First-principles data

SrPtGa (P6₃/mmc, hexagonal), substitutional cadmium on the gallium site, 1 out of 8 / DFT-PBEsol / density of states N(E) averaged over approximately EF ± 0.4 eV: 0.540 states/eV per atom